## alpha-quartz SiO2 (space group P3221), Mg on Si's site next to a vacancy of O, charge -1, spin 1/2, about C1 symmetry, nucleus: O with 1 Si at 1.56 Å and 1 Mg at 1.84 Å, 3.38 Å from the atom with the most spin
HSE06 results
¹⁷O principal hyperfine coupling constant (smallest in magnitude): -10.6 MHz
¹⁷O A-tensor eigenvalue of intermediate magnitude: -10.7 MHz
¹⁷O principal hyperfine coupling constant (largest in magnitude): -19.6 MHz
A_iso^core(¹⁷O): 2.10 MHz